Simulation summary

We ran r2SCAN+rVV10 on the etch step (*O)3SiF + HCl(g) → (*O)2SiClF + *OH (HCl breaking the Si-O back bond) on amorphous SiO2 with 1.4 free OH per nm² (at the Si that starts bonded to F at 1.58, O at 1.63, O at 1.63 and O at 1.65 Å, whose 1.65 Å bond breaks, 1.45 nm² cell) (remark: one patch of a glass that a learned potential made; one site of one small amorphous model; the surface is metastable, as it has a lower form) and found that its slab valence band maximum (VBM) including surface states, relative to vacuum, before reaction is -8.04 eV and its LUMO level of the slab before the etch step (E$_{vac}$ = 0) is -2.21 eV.
When the etch step (*O)2(*SiH)SiH + HCl(g) → (*O)(*SiH)SiHCl + *OH (HCl breaking the Si-O back bond; O inserted in two of its back bonds) on hydrogen-passivated Si(100)-2×1 surface with one hydrogen atom on each dimer atom (computational cell spanning 1.18 nm² in the surface plane) is calculated with r2SCAN+rVV10 (remark: its k-points omit Γ, so the gap may be too wide), the slab valence band maximum (VBM) including surface states, relative to vacuum, before reaction is -5.26 eV and the LUMO level of the slab before the etch step (E$_{vac}$ = 0) is -3.48 eV.
When the etch step (*N)SiF3 + HF(g) + H2O(g) → *NH + H2O(g) + SiF4(g) (HF breaking the last Si-N back bond, with H2O as the proton's relay; once the site has reacted with 2 HF) on β-Si$_{3}$N$_{4}$(0001) with a mixed termination of 6.0 OH nm⁻² and 6.0 NH nm⁻² (computational cell spanning 1.50 nm² in the surface plane) is calculated with r2SCAN+rVV10 (remark: one edge is a state of the slab's back; the surface is metastable, as it has a lower form), the slab valence band maximum (VBM) including surface states, relative to vacuum, before reaction is -6.47 eV, the LUMO level of the slab before the etch step (E$_{vac}$ = 0) is -1.86 eV, the vacuum-referenced energy of the slab's highest occupied state after reaction and desorption of any volatile product is -6.42 eV and the bottom of the slab's unoccupied states relative to vacuum at the end of the step, with any evolved gas removed is -1.78 eV.
We ran r2SCAN+rVV10 on HfO$_{2}$($\bar{1}$11) (monoclinic, hydroxylated, terminal OH 2.3/nm², bridging OH 2.3/nm²) (cell footprint 1.31 nm²) and found that its slab E$_{HOMO}$ (vacuum level = 0) is -7.01 eV and its conduction-band edge of the slab with respect to the vacuum level is -2.15 eV.